Simulation summary

At the r²SCAN+rVV10 with HSE06 band edges level, a BaMg2Sb2(0001)/tetragonal BaTiO3(100) junction shows a valence band offset (BaMg2Sb2 relative to BaTiO3) of 3.28 eV and a conduction band offset (BaMg2Sb2 relative to BaTiO3) of 1.16 eV.